Task: estimate the r²SCAN+DMFT at 600 K with a fixed double counting, paramagnetic result for MnCo₃Ga₂ [Cmmm, no. 65].
Answer: DMFT bandgap Eg in the PM phase 0.0 eV, max. local √⟨m_z²⟩ (DMFT) 3.59 μ_B and long-time local moment from DMFT 3.40 μ_B